First-principles data

According to harmonic transition-state theory on r2SCAN+rVV10//rev-vdW-DF2, the reaction CH₃* + O* → CH₂* + OH* on the Ru(0001) surface (remark: the same calculation in rev-vdW-DF2 missed its lab check on barriers) has a log10 of the site-normalized forward rate constant in s⁻¹ at unit coverages, 200 °C of -2.5, a log10 of the site-normalized forward rate constant in s⁻¹ at unit coverages, 300 °C of 0.2, a log10 of the site-normalized forward rate constant in s⁻¹ at unit coverages, 400 °C of 2.1 and a log10 of the reverse rate constant in s⁻¹ at 300 °C, per site at unit coverages of 4.6.